Simulation summary

[LDA] CoPtAl2 in P21, +1.5% uniaxial strain along [100]: mean density of states in a window of roughly ±0.2 eV centred on E_F = 0.759 states/eV per atom, maximum spin magnetic moment on a single atom = 0.000 μ_B
[PBEsol] Mn2Mo3Ni3Pt2 in P4/mmm, (110)-plane biaxial strain: -2%: mean density of states in a window of roughly ±0.2 eV centred on E_F = 0.898 states/eV per atom, spin polarisation of the electronic states near the Fermi level = -7.74 %, strain-induced change in total energy = 10.38 meV atom⁻¹, average in-plane stress (tensile positive) = -6.514 GPa
[LDA] Cr2O5Sr2 in Pmmm, FM (remark: doubtful): mean density of states in a window of roughly ±0.2 eV centred on E_F = 0.689 states/eV per atom, spin polarisation of the electronic states near the Fermi level = 64.38 %, maximum spin magnetic moment on a single atom = 2.212 μ_B
[r2SCAN+rVV10] Cu3Mo3Pt2 in R32: mean density of states in a window of roughly ±0.2 eV centred on E_F = 0.527 states/eV per atom